First-principles data

1. Co2Ga2Se5 [P-3m1, trigonal], at a pressure of 3 GPa: v2-sregTM spin polarization ratio near the Fermi energy 99.58 %, maximum atom-resolved spin moment 1.107 μ_B
2. Mg3Cu2Zn2P4 [P-3m1, trigonal]: PET-MAD-S 1.6 (machine-learned potential) bulk modulus B_0 85 GPa